According to r2SCAN, the neutral Cu interstitial in SnSi₇C₂Ge₆ in Imm2, no. 44 (calculated in a cell of 32 atoms) has a largest shift of a host atom of 1.448 Å.
At the MACE-MPA-0 (machine-learned potential) level, zirconium molybdenum silicide (Zr₂Mo₃Si₄) in P2₁/c, no. 14 shows a lowest optical phonon at the zone centre (negative if imaginary) of 83.32 cm⁻¹.
At the PBEsol level, indium aluminum phosphide (InAl₄P₅) in I4̄, no. 82 shows a transverse speed of sound in a polycrystal of 3.812 km/s and an elastic Debye temperature of 456.0 K.
At the AM05 level, W₂RhCo intermetallic in I4/mmm, no. 139 shows a density of states within about 0.4 eV of the Fermi level of 0.631 states/eV per atom.